Q: What does LDA give for orthorhombic W2ReO9 [No. 65] (remark: doubtful)?
A: The D(E) averaged from about 0.4 eV below to about 0.4 eV above EF is 0.151 states/eV per atom.